Al3NiRu2 (P-3m1, No. 164) by revPBE (remark: doubtful: it includes the strain energy of another functional's geometry) → energy of mixing from RuAl and NiAl in the Pm-3m structure -58.80 meV/atom